formula, symmetry, case, functional, remark, result
Fe₇Co₅PdNi, P4mm, "Ru at the Co position (site 3 of 5), 10% Ru", DFT-r2SCAN, -, N(E) within ~0.4 eV of EF 0.633 states/eV per atom; spin polarization around the Fermi energy -57.91 %; total magnetic moment per cell 62.64 Bohr magnetons; maximum local spin moment 3.221 Bohr magnetons
MgY₂S₃, P-3m1, "neutral S vacancy defect (next to 3 Mg and 3 Y), 24-atom cell, from the pure elements", DFT (LDA), doubtful: it includes the strain energy of another functional's geometry, formation enthalpy 4.55 eV
Co₅PdNi₆, Cmmm, -, DFT-r2SCAN, -, volume per atom 11.0 Å^3/atom
Ti₃Co₂Cu₃, P-62m, "(10-10) face, 11.2 Å film", r²SCAN+rVV10, -, electron work function 4.00 eV
NbCoNiAl, F-43m, -, DFT-r2SCAN, -, enthalpy of formation -0.41 eV atom⁻¹
Sc₃MnAl₃Si₂, P-62m, "(10-10) face, 17.1 Å film", DFT-HSE06, not the ground state, calculated VBM–CBM gap 0.00 eV
RuCuO₄, -, "thin (010)-oriented layer, about 9 Å thick ({100} on the underlying tetragonal axes), with Se for the outermost O", SCAN+rVV10, -, N(E) within ~0.2 eV of EF 0.491 states/eV per atom
AuAg₂In, P4/mmm, "neutral Au vacancy defect, 32-atom cell, from the pure elements", DFT-r2SCAN, -, formation enthalpy 0.62 eV
Ag₃SeF₂, Immm, "(010) face, 10.3 Å film", DFT (LDA), -, surface energy σ 0.44 J/m²
La₂Au₂Ga, P4/mbm, -, DFT-r2SCAN, -, enthalpy of formation -0.80 eV atom⁻¹
InGaO₃ II, -, "Gd at the In position, 1 in 6", DFT-r2SCAN, -, substitution energy E_sub -4.29 eV
MgIn₂Te₄, Ama2, -, AM05, doubtful: it includes the strain energy of another functional's geometry, enthalpy of formation -0.43 eV atom⁻¹
FeCoAs4, P2/m, -, DFT-PBEsol, -, N(E) within ~0.4 eV of EF 0.378 states/eV per atom; spin polarization around the Fermi energy 15.73 %; maximum local spin moment 0.271 Bohr magnetons
CuAu-type LiBi, -, "(110) face, 21.3 Å film", vdW-DF-C09, -, N(E) within ~0.2 eV of EF 0.298 states/eV per atom
Mg₃HfPd₄, P4/mmm, -, DFT-PBEsol, -, volume per atom 16.3 Å^3/atom
Mg₃CdZn₄S₈, P3m1, "Bi at the Mg position (site 1 of 3), 1 in 9", SOGGA, -, calculated maximum bandgap in the neighbourhood of the Fermi energy 1.050 eV; calculated energy of the lowest unoccupied state relative to the highest occupied state 0.000 eV